First-principles data

According to r2SCAN meta-GGA, a C interstitial defect next to an Al monovacancy in Al5W (P6_322) (vacant Al 6g position) (remark: not checked against measurements) has a formation energy above that of the most favorable C site, at the Al-rich extreme where the formation energy of a native defect falls to zero of 1.11 eV, a formation energy above that of the most favorable C site, at the W-rich extreme where the formation energy of a native defect falls to zero of 0.58 eV and a formation energy relative to the most stable C site, at the midpoint of the chemical potential range of 0.85 eV.